{"compound": "Cs1 La1 O2", "space_group": "#194", "method": "RS-DDH", "calculated smallest direct gap [eV]": 4.947}